DFT results

Calculations on SrCaAgIO6 (Pc) with HSE06 yield a theoretical electronic band gap of 2.84 eV. With r2SCAN+rVV10, we obtain for tetragonal indium monophosphide (P4<sub>2</sub>/mnm) a theoretical electronic band gap of 1.19 eV. In experiments on InP (cubic (-43m), F-43m), the band gap is 1.35 eV. Calculations on orthorhombic radium sulphide (Cmcm) with HSE06+D3 yield a theoretical electronic band gap of 3.08 eV. With HSE06, we obtain for rhombohedral ZnHfO<sub>3</sub> (R-3) a theoretical electronic band gap of 5.74 eV. With HSE06, we obtain for rhombohedral KNdTe<sub>2</sub> (R-3m) (remark: 4f levels left out) a theoretical electronic band gap of 1.92 eV. Calculations on orthorhombic KPb<sub>5</sub>ScO<sub>12</sub> (Pnma) with HSE06 yield a theoretical electronic band gap of 1.70 eV. With HSE06, we obtain for SrRuH8 (I4mm) a theoretical electronic band gap of 4.78 eV. Calculations on trigonal Ba<sub>3</sub>LaH<sub>9</sub> (P3m1) with r2SCAN yield a theoretical electronic band gap of 2.01 eV. With HSE06, we obtain for rhombohedral LiCdGaO<sub>3</sub> (R-3m) a theoretical electronic band gap of 3.05 eV. With HSE06, we obtain for K2Mo3S13 (P31m) a theoretical electronic band gap of 2.22 eV. With r2SCAN, we obtain for Ti3TaC3N (Pm-3m) a theoretical electronic band gap of 0.00 eV. Calculations on hexagonal RbLa<sub>2</sub>Te<sub>3</sub> (P6<sub>3</sub>/mmc) with r2SCAN+rVV10 yield a theoretical electronic band gap of 0.00 eV. Calculations on triclinic Ca(HSO<sub>4</sub>)<sub>2</sub> (P-1) with HSE06 yield a theoretical electronic band gap of 7.89 eV. Calculations on tetragonal InAlTe<sub>2</sub> (I-42d) with r2SCAN+rVV10 yield a theoretical electronic band gap of 1.39 eV. With HSE06, we obtain for monoclinic MgBe<sub>2</sub>S<sub>3</sub> (Cc) a theoretical electronic band gap of 4.09 eV. Calculations on RbKHfO2(O2) (C2/c) with HSE06 yield a theoretical electronic band gap of 5.01 eV.